First-principles data

| crystal | space group | method | result |
|---|---|---|---|
| ordered In0.5Al0.5BO3 | R-3 | r²SCAN | phonon cutoff frequency 1421 cm-1; highest zone-center longitudinal optical phonon frequency 1421 cm-1; ⟨ωph⟩ 571 cm-1; Debye temperature θD from the average phonon frequency 1095 K; width of the largest phonon bandgap 287 cm-1; zero-point energy correction 106.2 meV per atom |
| Li2Ni3AsO8 | R-3 | r2SCAN+U | phonon cutoff frequency 680 cm-1; highest zone-center longitudinal optical phonon frequency 676 cm-1; ⟨ωph⟩ 430 cm-1; Debye temperature θD from the average phonon frequency 825 K; width of the largest phonon bandgap 0 cm-1; zero-point energy correction 79.9 meV per atom |
| ordered Hg0.5Cd0.5S2C2N2 | I-4 | r²SCAN | phonon cutoff frequency 2212 cm-1; highest zone-center longitudinal optical phonon frequency 2204 cm-1; ⟨ωph⟩ 448 cm-1; Debye temperature θD from the average phonon frequency 860 K; width of the largest phonon bandgap 1347 cm-1; zero-point energy correction 83.4 meV per atom |
| PtO2(O2) | C2/m | r2SCAN+rVV10 | phonon cutoff frequency 1610 cm-1; ⟨ωph⟩ 392 cm-1; Debye temperature θD from the average phonon frequency 753 K; width of the largest phonon bandgap 938 cm-1; zero-point energy correction 73.0 meV per atom; constant-volume specific heat capacity at 298 K 0.358 J/(g K) |
| Zr5Al3C | P6_3/mcm | r²SCAN | phonon cutoff frequency 657 cm-1 |
| MgCd2O3 | P-3m1 | r²SCAN | phonon cutoff frequency 575 cm-1; highest zone-center longitudinal optical phonon frequency 573 cm-1; ⟨ωph⟩ 273 cm-1; Debye temperature θD from the average phonon frequency 524 K; width of the largest phonon bandgap 0 cm-1; zero-point energy correction 50.8 meV per atom |
| BiCu2InSe4 | I-42m | r2SCAN+rVV10 | phonon cutoff frequency 226 cm-1; highest zone-center longitudinal optical phonon frequency 213 cm-1; ⟨ωph⟩ 122 cm-1; Debye temperature θD from the average phonon frequency 233 K; width of the largest phonon bandgap 8 cm-1; zero-point energy correction 22.6 meV per atom |
| SmScO3 | Pnma | r²SCAN | phonon cutoff frequency 676 cm-1; highest zone-center longitudinal optical phonon frequency 676 cm-1; ⟨ωph⟩ 328 cm-1; Debye temperature θD from the average phonon frequency 629 K; width of the largest phonon bandgap 45 cm-1; zero-point energy correction 61.0 meV per atom |